First-principles data

According to PET-OMat-S (machine-learned potential), GaAl2N3 in I-4m2 has an elastic stiffness constant C44 of 164.7 GPa.